DFT results

crystal & symmetry & case & theory & remark & defect formation enthalpy ΔH_f [eV] \\
\hline
rhombohedral Li2TaNbO6 & R3 & neutral tantalum vacancy, 40-atom supercell, referenced to the pure elements & LDA & doubtful: it includes the strain energy of another functional's geometry & 19.0 \\
monoclinic Ga2Al3P3As2 & Cm & neutral phosphorus-on-gallium antisite (next to 3 As and 1 P), 30-atom supercell, referenced to the pure elements & PET-OMat-S+D3(BJ) (machine-learned potential) & - & 2.4 \\
hcp Re & P63/mmc & neutral Re vacancy, 48-atom cell, from the pure elements & r2SCAN & - & 3.5 \\
tetragonal Fe2Ni & I4/mmm & neutral iron vacancy, -0.5% biaxial (001) strain, 27-atom supercell, Fe-rich conditions & LDA & - & 2.1 \\
wurtzite MgO & P6_3mc & neutral interstitial hydrogen atom, 36-atom host supercell, Mg-rich regime & PBEsol & - & 2.5 \\
cubic IrSb3 & Im-3 & neutral iridium vacancy, 32-atom host supercell, Sb-rich regime & r2SCAN & doubtful & 1.8 \\
cubic ordered Ba0.25Sr0.75F2 & Pm-3m & neutral fluorine vacancy, 24-atom supercell, referenced to the pure elements & r2SCAN & - & 6.9 \\
tetragonal AlBN2 & P-4m2 & neutral aluminum vacancy, (001) biaxial strain ε = -1.2%, 64-atom cell, relative to the pure elements & PBE & doubtful: it includes the strain energy of another functional's geometry & 5.9 \\
trigonal Cd4SSeTe2 & P3m1 & neutral tellurium vacancy (site 1 of 2), 32-atom supercell, referenced to the pure elements & PBE+D3(BJ) & doubtful: it includes the strain energy of another functional's geometry & 2.6 \\
tetragonal ordered Sr0.5Ba0.5H2 & P4/mmm & neutral hydrogen vacancy, 24-atom supercell, referenced to the pure elements & PBEsol & doubtful: it includes the strain energy of another functional's geometry & 0.7 \\
trigonal Hf2TiSe6 & P-3m1 & neutral titanium-on-hafnium antisite, 36-atom supercell, referenced to the pure elements & PBE+D3(BJ) & - & 0.7 \\
hexagonal NbMoSe4 & P-6m2 & neutral molybdenum-on-niobium antisite, 24-atom supercell, referenced to the pure elements & PBE & doubtful: it includes the strain energy of another functional's geometry & 0.4 \\
monoclinic Li2AgAl3O6 & C2/m & neutral oxygen vacancy (site 3 of 3), 36-atom supercell, referenced to the pure elements & SCAN & doubtful: it includes the strain energy of another functional's geometry & 7.3 \\
Zn2HgSeTe2 & P3m1 & neutral Cu interstitial, 24-atom cell, from the pure elements & revPBE & doubtful: it includes the strain energy of another functional's geometry & 2.3 \\
InAl3O6 & R-3 & neutral In-on-Al antisite (site 2 of 2), 30-atom cell, from the pure elements & PET-OMat-S (machine-learned potential) & - & 4.9 \\
corundum-type Rh2O3 & - & neutral interstitial hydrogen atom, 40-atom host supercell, O-rich regime & WC & doubtful: it includes the strain energy of another functional's geometry & 0.7 \\
TaWS4 & - & neutral tungsten-on-tantalum antisite in a sheet, 36-atom supercell, referenced to the pure elements & LDA & - & 0.5 \\
trigonal NbW2MoS8 & P3m1 & neutral tungsten vacancy (site 1 of 2), 36-atom supercell, referenced to the pure elements & PBE+D3(BJ) & - & 6.0 \\
trigonal Pb2CdS2Se & P3m1 & neutral selenium-on-lead antisite (next to 6 S), 24-atom supercell, referenced to the pure elements & PBEsol & - & 1.8 \\
orthorhombic TaWMo2S8 & Pmm2 & neutral tantalum-on-molybdenum antisite (site 1 of 2), 24-atom supercell, referenced to the pure elements & PET-OMat-S (machine-learned potential) & doubtful: it includes the strain energy of another functional's geometry & -0.5 \\
trigonal ordered In0.375Al0.625N & P3m1 & neutral nitrogen vacancy (site 1 of 8), 48-atom supercell, referenced to the pure elements & PBEsol & - & 4.2 \\
monoclinic IrPtSi2 & P2_1/m & neutral silicon-on-iridium antisite, 32-atom supercell, referenced to the pure elements & PBEsol & - & 2.9 \\
K3TaSb2O9 & P-3m1 & neutral Sb vacancy, 30-atom cell, from the pure elements & PBEsol & doubtful: it includes the strain energy of another functional's geometry & 13.2 \\
Pb5S4Se & C2/m & neutral Pb vacancy (next to 5 S and 1 Se), 30-atom cell, from the pure elements & PET-OMat-S (machine-learned potential) & - & 1.9 \\
B2 TiZn & Pm-3m & neutral zinc vacancy, 32-atom host supercell, Zn-rich regime & MACE-MPA-0 (machine-learned potential) & - & 1.8 \\
ferroelectric LiNbO3 & R3c & neutral lithium vacancy, 40-atom supercell, referenced to the pure elements & r2SCAN & - & 5.6 \\
tetragonal CuInSe2 & P-4m2 & neutral interstitial helium atom, 32-atom supercell, referenced to the pure elements & PET-OMat-S (machine-learned potential) & - & 0.6 \\
orthorhombic CoPtSi2 & Pmn2_1 & neutral interstitial hydrogen atom, 32-atom supercell, referenced to the pure elements & PBEsol & - & 0.5 \\
2H-MoS2 & - & neutral molybdenum vacancy, 24-atom host supercell, S-rich regime & PET-OMat-S (machine-learned potential) & doubtful: it includes the strain energy of another functional's geometry & 3.8 \\
wurtzite BP & - & neutral boron vacancy, 36-atom host supercell, P-rich regime & SevenNet-l3i5 (machine-learned potential) & - & 1.6 \\
AlN & - & neutral aluminum self-interstitial, 48-atom host supercell, Al-rich regime & PBE & - & 9.4 \\
trigonal ZrTe2 & P-3m1 & neutral tellurium vacancy, 27-atom host supercell, Zr-rich regime & PET-MAD-S 1.6 (machine-learned potential) & doubtful: it includes the strain energy of another functional's geometry & 0.7 \\